Simulation summary

Calculations on triclinic TlCu12Al11Te12S12 in #1 with B3LYP yield a calculated band gap with spin-orbit coupling of 1.89 eV, a density of 4.55 g/cm³ and an energy above competing phases of 66 meV/atom.

Calculations on monoclinic CuIn23Sb8S48 in #6 with HSEsol yield a calculated band gap with spin-orbit coupling of 0.84 eV, a density of 4.76 g/cm³ and an energy above competing phases of 57 meV/atom.

Calculations on Cu16Zn8Ge7RuS32 in P-4 with r2SCANh yield a calculated band gap with spin-orbit coupling of 1.38 eV, a density of 4.45 g/cm³ and an energy above competing phases of 20 meV/atom.

With HSEsol, we obtain for triclinic TlMg3Zn8Te12 in #1 a calculated band gap with spin-orbit coupling of 0.79 eV, a density of 5.39 g/cm³ and an energy above competing phases of 47 meV/atom.

With B3LYP, we obtain for rhombohedral Ca15Sn16RuO48 in #146 a calculated band gap with spin-orbit coupling of 2.33 eV.

Calculations on cubic Zr24Sn7TeO64 in #215 with HSE yield a calculated band gap with spin-orbit coupling of 3.76 eV.

Calculations on tetragonal Ag15Mg8GaSi8Se32 in #81 with HSEsol yield a calculated band gap with spin-orbit coupling of 0.96 eV, a density of 4.87 g/cm³ and an energy above competing phases of 63 meV/atom.

Calculations on tetragonal NaTl5Ag4S10 in #82 with HSE yield a calculated band gap with spin-orbit coupling of 0.65 eV.

With HSE, we obtain for triclinic AgGa7Ti8O28 in #1 a calculated band gap with spin-orbit coupling of 2.34 eV, a density of 4.18 g/cm³ and an energy above competing phases of 123 meV/atom.

Calculations on triclinic Ga15TiSn7IrO40 in #1 with r2SCANh yield a calculated band gap with spin-orbit coupling of 1.75 eV, a density of 6.02 g/cm³ and an energy above competing phases of 95 meV/atom.

Calculations on triclinic ordered Mg1.5Zn7.5GeF20 in #1 with r²SCAN yield a calculated band gap with spin-orbit coupling of 3.79 eV.

With HSE, we obtain for triclinic OsNb8Mo3O32 in #1 a calculated band gap with spin-orbit coupling of 1.56 eV, a density of 4.71 g/cm³ and an energy above competing phases of 31 meV/atom.